First-principles data

compound & symmetry & system & functional & remark & result \\
\hline
InRu & Pm-3m & - & PW91 & - & volume per atom 16.8 A^3/atom \\
W$_{2}$SiN & P4/mmm & - & DFT (PBEsol) & - & volume per atom 12.8 A^3/atom \\
ordered Hf$_{0.25}$Zr$_{0.75}$N & Pm-3m & on the lattice of HfTi3N4 & DFT (PBEsol) & - & average nearest-neighbor distance ⟨d$_{NN}$⟩ 2.148 Å; Zr-site bond length averaged over the 6 nearest neighbours 2.148 Å \\
La$_{2}$CdSnO$_{6}$ & P2$_{1}$/c & - & PET-MAD-S 1.6 (machine-learned potential) & - & volume per atom 14.2 A^3/atom \\
InSbPAs & Pmm2 & +1.5% biaxial strain in the (010) plane, other dimensions held & DFT (PBEsol) & - & average DOS within approximately ±0.2 eV of the Fermi level 0.266 states/eV per atom; E$_{strain}$ 3.065 meV/atom; mean in-plane normal stress in the tension-positive convention 1.334 GPa \\
ZnAl$_{2}$SnO$_{6}$ & P-3m1 & -2% biaxial strain in the (0001) plane & DFT (LDA) & - & theoretical E$_{gap}$ 0.00 eV \\
Lu$_{2}$ScNb & Pmm2 & - & DFT (LDA) & - & volume per atom 22.4 A^3/atom \\
MnFePt$_{2}$ & I-4m2 & - & DFT (r2SCAN) & not the ground state & net spin moment 1.97 μB/atom \\